Al₂GaHf₂W (space group C2/m) | MACE-MPA-0 (machine-learned potential) | compression modulus: 156 GPa
ordered Sn₀.₂₅Si₀.₂₅Ge₀.₅ (space group Amm2) | HSE | theoretical maximum gap around the Fermi energy: 0.516 eV | theoretical energy separation between the highest filled and lowest empty states: 0.516 eV
Ca₃CrN₃ (space group Cmcm), neutral nitrogen-site vacancy (site 2 of 2), 28-site supercell | r²SCAN | mean radial shift ⟨Δr⟩ of the defect's first neighbours (negative if inward): 0.087 Å | max. displacement of host atoms: 0.117 Å
AuAg (space group P-3m1) | r²SCAN (remark: doubtful) | D(E) averaged from about 0.4 eV below to about 0.4 eV above EF: 0.322 states/eV per atom
TiW4CN4 (space group Amm2), neutral C vacancy, 50-atom cell | GGA-PBEsol | D(E) averaged from about 0.4 eV below to about 0.4 eV above EF: 0.400 states/eV per atom
Se₅Ti₃ (space group P-1), neutral titanium-site vacancy (site 4 of 4), 32-site supercell | r2SCAN+SOC | D(E) averaged from about 0.4 eV below to about 0.4 eV above EF: 0.491 states/eV per atom
BaCd₂Cs₂S₄ (space group C2/m) | GGA-PBEsol | theoretical energy gap: 1.8 eV
(010)-oriented CoFe₄ surface (space group Fmmm), d_slab = 5.9 Å | r²SCAN | D(E) averaged from about 0.2 eV below to about 0.2 eV above EF: 0.734 states/eV per atom | spin polarization near the Fermi level: -65.06 % | maximum spin magnetic moment on a single atom: 3.009 Bohr magnetons
wurtzite InN (space group P6₃mc), antimony atom occupying a nitrogen lattice site, 1 out of 18 | WC | theoretical energy separation between the highest filled and lowest empty states: 0.000 eV
(010)-oriented CoFe₂Mn₃ surface (space group Cmm2), d_slab = 3.9 Å | HSE12 | theoretical energy gap: 0.0 eV
BeSe₃Te₂Zn₄ (space group Imm2) | MS-PBEl | theoretical minimum direct energy gap: 1.458 eV
LiNbO3-type LiO₃Ta, rhodium atom occupying a lithium lattice site, 1 out of 8 | HSE | theoretical maximum gap around the Fermi energy: 2.522 eV | theoretical energy separation between the highest filled and lowest empty states: 2.522 eV | cell spin magnetic moment: 2 Bohr magnetons | maximum spin magnetic moment on a single atom: 1.673 Bohr magnetons [lab value: undoped LiO3Ta (R3c): band gap 4.7 eV]